Task: estimate the r2SCAN result for Th at the Ir(111)/α-Al2O3(0001) coincidence interface with Al-terminated α-Al2O3 (areal solute density 1/0.77 nm⁻², commensurate 3:1 surface cells, θ = 30°, ε(Al2O3) = -1.1%, -1.1%) (remark: not checked against measurements; an idealized interface, with no sites tried inside the Al2O3; the cell's two interfaces act on each other across the thin layer).
Answer: free-surface segregation energy of a substitutional solute in iridium, segregated to the Ir fracture surface (negative if bound) -4.43 eV

Q: What does r²SCAN+rVV10 give for HfCl4 adsorbed on W(110) surface covered by half a monolayer of oxygen on triply coordinated sites in a (2×1) pattern (1.13 nm² supercell)?
A: The change in the cell's dipole moment on adsorption (positive if its positive end points outward) is -0.35 e Å, the ΔWF upon adsorption is 0.54 eV, the ZPE correction to the adsorption energy is 0.03 eV and the harmonic adsorption entropy at 250 °C and 1 bar is -178 J/(mol K).

Task: estimate the r2SCAN result for substitutional F on the O site in amorphous Ga-Zn-O (Ga:Zn = 1:5) (O site, original bond lengths 1.82 Å (Ga) and 1.94, 2.07, 2.11 Å (Zn)) (remark: a learned potential made the glass; not checked against measurements; one site in one model; the ion has left its site, so it's more like an interstitial near a neutral vacancy).
Answer: Ec − ε(-/+) -0.78 eV

Q: What does transition-state theory on optB88-vdW//r²SCAN+rVV10 (no better than guessing on published processes) give for the initial uptake of RuO4 with no inhibitor on bare Ru(0001) versus amorphous Si2N2O with 1.7 NH2, 3.4 OH and 3.4 NH per nm² (under 10 Pa of precursor) (remark: r2SCAN+rVV10 missed its lab check on sticking probabilities; first steps on ideal surfaces, not a film's selectivity; one patch of a glass that a learned potential made; the limits are for a further step that takes 1 s or no time; the slab has a lower form; this approach missed its lab check on selectivity; uptake on Ru(0001) may be too high)?
A: The minimum log10 ratio of the uptake rate on Ru(0001) to that on Si2N2O at 150 °C is 8.8, the minimum log10 ratio of the uptake rate on Ru(0001) to that on Si2N2O at 250 °C is 7.8, the minimum log10 ratio of the uptake rate on Ru(0001) to that on Si2N2O at 350 °C is 7.1, the upper limit of the common logarithm of the uptake rate on Ru(0001) divided by that on Si2N2O, 150 °C is 19.3, the upper limit of the common logarithm of the uptake rate on Ru(0001) divided by that on Si2N2O, 250 °C is 18.9 and the upper limit of the common logarithm of the uptake rate on Ru(0001) divided by that on Si2N2O, 350 °C is 18.6.

Task: estimate the r2SCAN result for an In atom (bonded to 6 O; 3.25 Å from the defect) at interstitial H (charge -1; as H on metal; nearest metals Zn at 1.6 Å, In at 1.9 Å, In at 2.4 Å, In at 3.1 Å and In at 3.2 Å) in In-Ga-Zn oxide (amorphous, 4:2:3 metal atomic ratio) (remark: such values missed their lab check, which had only other elements; a learned potential made the glass; usually not the lowest form at this charge; includes a lasting rearrangement of the glass).
Answer: ¹¹⁵In nuclear quadrupole coupling constant (C_Q) -76 MHz and electric-field-gradient (EFG) asymmetry η 0.89

Q: What does r²SCAN-D4//PBE0-D3(BJ) give for the gas-phase reaction Ir(iPr-amd)(CO)2 → Ir(iPr-amd)(CO) + CO (iPr-amd: N,N'-diisopropylacetamidinato) (remark: not checked against measurements)?
A: The BDE at 298 K is 305.2 kJ mol⁻¹.

Task: estimate the r²SCAN+rVV10 result for polar orthorhombic (Pca21) ZrO2 with Ti on 6.25% of the cation sites ((111) film at 0% biaxial strain, one quasi-random Zr30Ti2O64 cell, uniform polarization reversal with the polar and spacer layers swapping roles) (remark: the band's highest image may be no saddle).
Answer: transition-state volume per cation 33.70 Å³ and calculated band-gap energy (at the transition state) 3.6 eV

Q: What does transition-state theory on rev-vdW-DF2//r²SCAN+rVV10 give for the reaction Si-H* + HfCl4 → Si-HfCl3* + HCl on β-Si3N4(0001) surface terminated with 6.0 Si-H and 6.0 NH groups per nm² (1.50 nm² periodic slab, gas held at 10 Pa) (remark: this method missed its lab check on sticking probabilities; with estimated vibrations)?
A: The log10 of the rate constant from the adsorbed state in s⁻¹ at 250 °C is -9.8.

Task: estimate the transition-state theory on optB88-vdW//r²SCAN+rVV10 result for tetrakis(dimethylamido)hafnium adsorbed on a full inhibitor layer of ethanol (bound by EtOH + OH* → C2H5O* + H2O; 4.7 per nm²) on OH-terminated amorphous Ta2O5 (4.7 OH nm⁻²) (1.27 nm² supercell) (remark: not checked against measurements; one patch of a glass that a learned potential made; the slab has a lower form; with estimated vibrations).
Answer: Arrhenius activation energy Ea,des for desorption of the intact molecule, T = 250 °C 1.19 eV, log10 k_des (k_des in s⁻¹) for desorption of the intact molecule at 150 °C 9.5 and log10 k_des (k_des in s⁻¹) for desorption of the intact molecule at 250 °C 12.2

Q: What does HISS give for near-interface Si dangling bond (back bonds: 2 N, 1 O) in Si2N2O on Si(001) (3.4 Å into the amorphous Si2N2O from interface 2, total charge 0, reaction: Si• + NH3 → Si-NH2 + H) (remark: one path at one site in one model; the bonds that change differ from those named; the released atom ends up bonded, not free; an end point may not be fully relaxed; not checked against measurements)?
A: The TS energy referenced to the separated reactants, neutral dangling bond and gas-phase NH3 is 1.83 eV.

Q: What does ωB97M-V//PBE0-D3(BJ) give for the gas-phase reaction TaI5 + H2O → TaI4(OH) + HI (remark: not checked against measurements; the barrier from the reactants' complex may be much higher)?
A: The enthalpy of activation, ΔH‡, at T = 298 K for a single step, with separated reactants as the zero of enthalpy is 13.3 kJ mol⁻¹, the Δ‡G (one step, 298 K, 1 bar, from separated reactants) is 56 kJ mol⁻¹, the Δ‡G (one step, 500 K, 1 bar, from separated reactants) is 86 kJ mol⁻¹ and the Δ‡G (one step, 700 K, 1 bar, from separated reactants) is 116 kJ mol⁻¹.

Task: estimate the transition-state theory on ωB97M-V//r²SCAN+rVV10 result for HfCl4 adsorbed on hydroxylated m-ZrO2(-111) with 4.5 bridging OH/nm² (1.33 nm² supercell) (remark: not checked against measurements; includes a rearrangement of the surface).
Answer: Arrhenius activation energy Ea,des for desorption of the intact molecule, T = 250 °C 3.60 eV, log10 k_des (k_des in s⁻¹) for desorption of the intact molecule at 150 °C -25.6, log10 k_des (k_des in s⁻¹) for desorption of the intact molecule at 250 °C -17.3, log10 k_des (k_des in s⁻¹) for desorption of the intact molecule at 350 °C -11.8 and log10 k_des (k_des in s⁻¹) for desorption of the intact molecule at 450 °C -7.8

Q: What does ωB97X-D3(BJ) give for gaseous Mo(CO)4(PH3)⁻ (doublet, anion of: tetracarbonyl(phosphine)molybdenum)?
A: The largest C–Mo–P bond angle is 178 degrees.

Q: What does DD-PBE0 on HSE06 geometries give for the Zr–vacancy complex (Zr_Si–v_O) in α-quartz SiO2 (charge -1, spin 1/2, about C1 symmetry, nucleus: Zr with 3 O at 1.98 to 2.01 Å, part of the defect and with the most spin)?
A: The N↑ − N↓ in the atom's Voronoi cell is 0.662 electrons.

Task: estimate the harmonic transition-state theory on RPBE//rev-vdW-DF2 result for the reaction Ru(CH2CHCHCH2)(PhEt)* → Ru(PhEt)* + CH2CHCHCH2* on Ru(0001) (PhEt: ethylbenzene) (remark: DFT didn't follow the whole path).
Answer: log10 of the forward rate constant in s⁻¹ at 200 °C 4.1, log10 of the forward rate constant in s⁻¹ at 300 °C 5.6, log10 of the forward rate constant in s⁻¹ at 400 °C 6.6, 300 °C reverse rate constant per site at unit coverages, log10(k/s⁻¹) -6.6 and base-10 logarithm of the reactive sticking coefficient at 300 °C -9.0

Q: What does LAK on r²SCAN geometries give for a metal with a share of the trapped electrons at interstitial H (charge -1; with two electrons trapped on metals) in amorphous In-Zn mixed oxide with a molar In-to-Zn ratio of 1:3 (remark: such values missed their lab check; a learned potential made the glass; most sites may ionize in a larger cell; some sites include a lasting rearrangement of the glass; most sites are probably less stable than at charge +1)?
A: The mean abs(C_Q) of ⁶⁷Zn for 9 sites with Zn as that atom is 20.0 MHz, the unsigned ⁶⁷Zn QCC (C_Q), min. over 9 Zn sites is 11.4 MHz, the max abs(C_Q) of ⁶⁷Zn over 9 sites where the atom is Zn is 34.7 MHz and the standard deviation (1σ) of the magnitude of the ⁶⁷Zn quadrupolar coupling constant C_Q over 9 Zn sites is 7.9 MHz.